Calculated properties

formula & symmetry & system & method & remark & result \\
\hline
YNi$_{2}$(110) (Fd$\bar{3}$m) on top of NbSe$_{3}$(001) (P2$_{1}$/m) & - & - & r²SCAN+rVV10 & - & work of interfacial separation 2.37 J m⁻²; shortest distance across the interface 2.25 angstrom \\
interface between CoAl(110) and TaN-terminated TaN(10$\bar{1}$1) (tungsten carbide structure) & - & - & r²SCAN+rVV10 & - & work of separation (WoS) 3.32 J m⁻²; W$_{ad}$ (capped at 2γ_metal) 3.32 J m⁻²; contact angle (CA) 76.0 deg; equilibrium interface separation d$_{eq}$ 2.00 angstrom \\
Fm-3m TiN(100) on R-3m RbLaS2(10-14) & - & - & r²SCAN+rVV10 & this method failed a lab check: work of separation & work of interfacial separation 0.689 J m⁻² \\
Rb$_{2}$PaF$_{7}$(001) (C2/c)/ScTaO$_{4}$(11$\bar{1}$) (P2/c) & - & - & r²SCAN+rVV10 with HSE06 band edges & - & valence-band offset (Rb$_{2}$PaF$_{7}$ minus ScTaO$_{4}$) -2.02 eV; conduction-band offset (Rb$_{2}$PaF$_{7}$ minus ScTaO$_{4}$) -1.89 eV \\
a-HfSiO$_{4}$ with an Ag metal gate & - & - & DFT (r2SCAN) & a learned potential made the glass; this method failed a lab check: effective work function on HfO₂ & effective work function 4.17 eV \\
trigonal Ga2 O1 Ti6 & P$\bar{3}$m1 & partner: Zn(0001), face: (0 0 1) & r²SCAN+rVV10 & - & work of adhesion to Zn(0001) (r2SCAN+rVV10) 2.54 J m⁻²; adhesion-to-cohesion ratio for contact with zinc (0001) at the r²SCAN-rVV10 level 2.135 \\
HfS$_{2}$(0001) (P$\bar{3}$m1) on top of Sb$_{2}$Te$_{3}$(0001) (R$\bar{3}$m) & - & - & r²SCAN+rVV10 & - & work of interfacial separation 0.240 J m⁻²; shortest distance across the interface 3.58 angstrom; interface dipole 0.295 eV \\
NbN(100) (Fm$\bar{3}$m) on top of Bi$_{12}$SiO$_{20}$(100) (I23) & - & - & r²SCAN+rVV10 & - & shortest distance across the interface 1.96 angstrom \\